DFT results

[DFT-r2SCAN] wurtzite GaN in P63mc, Ce on Ga's site: unpaired electrons (charge +1) = 0.0, unpaired electrons (charge 0) = 1, local moment on the Ce atom (charge 0, in its PAW sphere) = 0.78 μB
[DFT-r2SCAN] zinc-blende boron nitride, Co-for-B substitution: unpaired electrons (charge +2) = 0.0, unpaired electrons (charge +1) = 1, unpaired electrons (charge 0) = 2, unpaired electrons (charge -1) = 3, local moment on the Co atom (charge +1, in its PAW sphere) = 0.75 μB, local moment on the Co atom (charge 0, in its PAW sphere) = 1.53 μB
[DFT-r2SCAN] rhombohedral yttrium oxyfluoride, W-for-Y substitution (remark: the spin is unsure): unpaired electrons (charge +3) = 0.0, unpaired electrons (charge +2) = 1, unpaired electrons (charge +1) = 2, unpaired electrons (charge -1) = 2, unpaired electrons (charge -2) = 3, unpaired electrons (charge -3) = 0.0
[DFT-r2SCAN] orthorhombic Ta3N5 (tantalum(V) nitride) in Cmcm, B-for-N substitution, 4c Wyckoff site, 4 Ta neighbors, mean distance 2.14 Å (remark: a lower state may be missing): unpaired electrons (charge +6) = 0.0, unpaired electrons (charge 0) = 0.0
[DFT-r2SCAN] InN (indium nitride), Co interstitial defect (remark: a lower state may be missing): unpaired electrons (charge +3) = 4, unpaired electrons (charge +2) = 3, local moment on the Co atom (charge +3, in its PAW sphere) = 2.54 μB, local moment on the Co atom (charge +2, in its PAW sphere) = 2.24 μB
[DFT-r2SCAN] rhombohedral BTO, Al interstitial defect (remark: a lower state may be missing): unpaired electrons (charge +3) = 0.0, unpaired electrons (charge +2) = 1
[r2SCAN+rVV10] cristobalite-like germanium diselenide in I-42d, Ga-for-Ge substitution: unpaired electrons (charge +1) = 0.0, unpaired electrons (charge 0) = 1, unpaired electrons (charge -1) = 0.0
[DFT-r2SCAN] sinoite (disilicon dinitride oxide), As-for-O substitution (remark: the spin is unsure): unpaired electrons (charge +3) = 0.0, unpaired electrons (charge +2) = 1, unpaired electrons (charge 0) = 1, unpaired electrons (charge -1) = 0.0, local moment on the As atom (charge +2, in its PAW sphere) = 0.42 μB, local moment on the As atom (charge 0, in its PAW sphere) = 0.39 μB
[DFT-r2SCAN] tetragonal PTO, Cr-for-Ti substitution: unpaired electrons (charge +2) = 0.0, unpaired electrons (charge +1) = 1, unpaired electrons (charge 0) = 2, unpaired electrons (charge -1) = 3, local moment on the Cr atom (charge +1, in its PAW sphere) = 1.01 μB, local moment on the Cr atom (charge 0, in its PAW sphere) = 1.83 μB
[DFT-r2SCAN] orthorhombic ordered Hf0.5Zr0.5O2 in Cmmm, Br-for-O substitution, occupying the 4g lattice site, which has 1 hafnium and 2 zirconium nearest neighbours at 2.10 Å on average: unpaired electrons (charge +1) = 0.0, unpaired electrons (charge 0) = 1
[DFT-r2SCAN] monoclinic YAl3N4 in Cm, Ni-for-Y substitution, chemically ordered alloy: unpaired electrons (charge +4) = 1, unpaired electrons (charge +3) = 0.0, unpaired electrons (charge +2) = 1, unpaired electrons (charge +1) = 2, unpaired electrons (charge 0) = 3, unpaired electrons (charge -1) = 2
[r2SCAN+rVV10] α-As2Te3 in C2/m, S on Te's site, on the 4i site with 3 As neighbours at a mean 2.82 Å (remark: a lower state may be missing): unpaired electrons (charge -1) = 1
[DFT-r2SCAN] zircon (ZrSiO4), Ga-for-Zr substitution: unpaired electrons (charge +1) = 0.0, unpaired electrons (charge 0) = 1, unpaired electrons (charge -1) = 0.0, unpaired electrons (charge -2) = 1, unpaired electrons (charge -3) = 0.0, local moment on the Ga atom (charge -2, in its PAW sphere) = 0.52 μB
[DFT-r2SCAN] yttrium aluminum garnet (YAG), B interstitial defect (remark: the spin is unsure; a lower state may be missing): unpaired electrons (charge +3) = 0.0, unpaired electrons (charge +1) = 0.0, unpaired electrons (charge 0) = 1, local moment on the B atom (charge 0, in its PAW sphere) = 0.25 μB
[DFT-r2SCAN] zinc-blende AlP in F-43m, Zr on Al's site: unpaired electrons (charge +1) = 0.0, unpaired electrons (charge 0) = 1
[DFT-r2SCAN] baddeleyite (zirconium dioxide), Ti-for-Zr substitution (remark: the spin is unsure): unpaired electrons (charge 0) = 0.0, unpaired electrons (charge -1) = 1, unpaired electrons (charge -2) = 2, local moment on the Ti atom (charge -1, in its PAW sphere) = 0.86 μB, local moment on the Ti atom (charge -2, in its PAW sphere) = 1.35 μB
[DFT-r2SCAN] monoclinic ordered In0.125Al0.875N in Cm, Mn-for-Al substitution, atomically ordered alloy, substitution at the 4b Wyckoff site, 4 neighbouring N atoms, average site–N distance 1.90 Å: unpaired electrons (charge +2) = 2, unpaired electrons (charge +1) = 3, unpaired electrons (charge 0) = 4, unpaired electrons (charge -1) = 5, local moment on the Mn atom (charge +2, in its PAW sphere) = 1.97 μB, local moment on the Mn atom (charge +1, in its PAW sphere) = 2.85 μB
[r2SCAN+rVV10] 2H-MoS2 in P63/mmc, interstitial Zn (remark: the spin is unsure; a lower state may be missing): unpaired electrons (charge +2) = 0.0, unpaired electrons (charge +1) = 1, unpaired electrons (charge 0) = 0.0, local moment on the Zn atom (charge +1, in its PAW sphere) = 0.13 μB
[DFT-r2SCAN] α-gallium(III) oxide in R-3c, Ti interstitial defect (remark: the spin is unsure; a lower state may be missing): unpaired electrons (charge +3) = 1, unpaired electrons (charge +2) = 0.0, local moment on the Ti atom (charge +3, in its PAW sphere) = 0.76 μB
[DFT-r2SCAN] α-silicon nitride, Mn interstitial defect (remark: a lower state may be missing): unpaired electrons (charge +2) = 5, unpaired electrons (charge +1) = 4, unpaired electrons (charge 0) = 3, unpaired electrons (charge -4) = 1, local moment on the Mn atom (charge +2, in its PAW sphere) = 4.51 μB, local moment on the Mn atom (charge +1, in its PAW sphere) = 3.73 μB
[DFT-r2SCAN] CaF2 in Fm-3m, La on Ca's site (remark: the spin is unsure): unpaired electrons (charge +1) = 0.0, unpaired electrons (charge 0) = 1
[DFT-r2SCAN] B-tantala, Si-for-Ta substitution (remark: the spin is unsure): unpaired electrons (charge +3) = 2, unpaired electrons (charge -1) = 0.0, local moment on the Si atom (charge +3, in its PAW sphere) = 0.00 μB
[r2SCAN+rVV10] 2H-molybdenum diselenide in P63/mmc, Br-for-Se substitution (remark: the spin is unsure): unpaired electrons (charge +1) = 0.0, unpaired electrons (charge 0) = 1, unpaired electrons (charge -1) = 2, local moment on the Br atom (charge 0, in its PAW sphere) = 0.04 μB, local moment on the Br atom (charge -1, in its PAW sphere) = 0.07 μB
[DFT-r2SCAN] CuAu-ordered GaAlAs2 in P-4m2, Li on Ga's site, an ordered alloy: unpaired electrons (charge -1) = 1, unpaired electrons (charge -2) = 0.0, local moment on the Li atom (charge -1, in its PAW sphere) = 0.01 μB
[r2SCAN+rVV10] tellurium-I, Mo interstitial defect (remark: the spin is unsure; a lower state may be missing): unpaired electrons (charge +3) = 1, unpaired electrons (charge +2) = 2, local moment on the Mo atom (charge +3, in its PAW sphere) = 0.95 μB, local moment on the Mo atom (charge +2, in its PAW sphere) = 1.55 μB
[DFT-r2SCAN] alpha-Al2O3 in R-3c, Ca on Al's site: unpaired electrons (charge 0) = 1, unpaired electrons (charge -1) = 0.0
[DFT-r2SCAN] ZnSe (zinc selenide), Cr-for-Zn substitution: unpaired electrons (charge +2) = 2, unpaired electrons (charge +1) = 3, unpaired electrons (charge 0) = 4, unpaired electrons (charge -1) = 5, local moment on the Cr atom (charge +2, in its PAW sphere) = 2.51 μB, local moment on the Cr atom (charge +1, in its PAW sphere) = 2.93 μB
[DFT-r2SCAN] rutile SnO2 in P42/mnm, Ge on Sn's site: unpaired electrons (charge +1) = 1, unpaired electrons (charge 0) = 0.0
[r2SCAN+rVV10] InP (indium phosphide), Pt interstitial defect (remark: the spin is unsure; a lower state may be missing): unpaired electrons (charge +2) = 0.0, unpaired electrons (charge +1) = 1, unpaired electrons (charge 0) = 0.0, local moment on the Pt atom (charge +1, in its PAW sphere) = 0.22 μB
[DFT-r2SCAN] ceria (CeO2) in Fm-3m, interstitial As (remark: the spin is unsure; a lower state may be missing): unpaired electrons (charge +5) = 0.0, unpaired electrons (charge +3) = 0.0, unpaired electrons (charge +2) = 1
[r2SCAN+rVV10] wurtzite cadmium selenide in P63mc, N-for-Se substitution: unpaired electrons (charge 0) = 1, unpaired electrons (charge -1) = 0.0
[DFT-r2SCAN] MgO in Fm-3m, interstitial Pt (remark: the spin is unsure; a lower state may be missing; the guest may have taken a host atom's site): unpaired electrons (charge +4) = 0.0